First-principles data

1. Mg2Cd2SeTe3 in R3m, neutral Se interstitial, 32-atom cell: N12 calculated widest gap near the Fermi level 0.669 eV, calculated gap between filled and empty levels 0.669 eV
2. Zn$_{5}$BeS$_{3}$Se$_{3}$ in Cm, Br$_{\mathrm{S}}$ (site 2 of 3), sublattice concentration 1/9: SCAN+rVV10 calculated widest gap near the Fermi level 2.148 eV, calculated gap between filled and empty levels 0.000 eV
3. CsLi4RbSb2 in Pmm2, no. 25, neutral Rb_i defect, 32-atom cell: DFT-HSE06 (remark: doubtful: the k-mesh, or the interpolation on it, may be too coarse) calculated widest gap near the Fermi level 0.952 eV, net spin moment of the cell 1 μB, largest spin moment on one atom 0.032 μB
4. Zn8S5SeTe2 in P3m1: DFT-HSE06 calculated widest gap near the Fermi level 1.165 eV, calculated gap between filled and empty levels 1.165 eV
5. InB4PSb4 in I-4: DFT-HSE06 calculated widest gap near the Fermi level 1.275 eV, calculated gap between filled and empty levels 1.275 eV
6. Zn$_{8}$SeTe$_{7}$ in P3m1, neutral Va$_{\mathrm{Te}}$ (site 1 of 7), 48-site supercell: DFT-HSE06 calculated widest gap near the Fermi level 1.595 eV, calculated gap between filled and empty levels 1.595 eV
7. wurtzite-stannite CZSiS, Ge$_{\mathrm{Zn}}$, sublattice concentration 1/4: TM calculated widest gap near the Fermi level 1.516 eV, calculated gap between filled and empty levels 1.516 eV; vs expt.: undoped Cu2ZnSiS4 (wurtz-stannite, Pmn21): band gap = 2.99 eV (indirect, E perpendicular to c, extrapolated to 0 K)
8. KNiRhCl6 in P312, neutral Cl vacancy, 27-atom cell: DFT-HSE06 (remark: doubtful) calculated widest gap near the Fermi level 2.115 eV, calculated gap between filled and empty levels 2.115 eV, net spin moment of the cell 5 μB, largest spin moment on one atom 1.643 μB
9. ZnCd$_{3}$S$_{4}$ in Pm, neutral Va$_{\mathrm{S}}$ (site 3 of 8), 32-site supercell: DFT-PBEsol calculated widest gap near the Fermi level 1.098 eV, calculated gap between filled and empty levels 1.098 eV
10. CrRbSe$_{2}$ in R$\bar{3}$m: MS0 calculated widest gap near the Fermi level 1.623 eV, calculated gap between filled and empty levels 1.623 eV
11. magnesium germanium diphosphide (MgGeP$_{2}$) in I$\bar{4}$2d, Be$_{\mathrm{Ge}}$, sublattice concentration 1/8: mBJ calculated widest gap near the Fermi level 2.161 eV, calculated gap between filled and empty levels 0.000 eV; vs expt.: undoped MgGeP2 (sphalerite, F-43m): band gap = 2.0 eV
12. delafossite copper aluminum dioxide in R$\bar{3}$m, Ti$_{\mathrm{Cu}}$, sublattice concentration 1/13: DFT-HSE06 calculated widest gap near the Fermi level 1.439 eV, calculated gap between filled and empty levels 1.323 eV, net spin moment of the cell 3 μB
13. In$_{3}$P$_{2}$As in P6$_{3}$mc: DFT-HSE06 calculated widest gap near the Fermi level 1.007 eV, calculated gap between filled and empty levels 1.007 eV
14. chalcopyrite zinc tin diphosphide, N$_{\mathrm{P}}$, sublattice concentration 1/16: evGW0@r²SCAN calculated widest gap near the Fermi level 0.971 eV, calculated gap between filled and empty levels 0.971 eV; vs expt.: undoped ZnSnP2 (I-42d): band gap = 1.45 eV (298 K)
15. Zn$_{4}$P$_{6}$N$_{12}$Se in I$\bar{4}$3m: LMBJ calculated widest gap near the Fermi level 5.925 eV, calculated gap between filled and empty levels 5.925 eV
16. Sn$_{5}$CdO$_{6}$ in P1, Bi$_{\mathrm{Sn}}$ (site 3 of 5), sublattice concentration 1/15: HSE06+D3(BJ) calculated widest gap near the Fermi level 0.656 eV, calculated gap between filled and empty levels 0.000 eV